Computed values

At the r²SCAN level, Li2BeSiTe4 (I-4, No. 82) shows a cell length a of 6.313 Å, a unit-cell parameter c of 11.06 Å, a ρ_calc of 4.228 g/cm3, a mean nearest-neighbour distance of 2.544 Å, a shortest Li nearest-neighbour distance of 2.750 Å and a maximum distance from Li to its first-shell neighbors of 2.798 Å.

According to mBEEF, SrCaAg2Ni2Si4 (C222) has a mean atomic volume of 17.6 Å³/atom.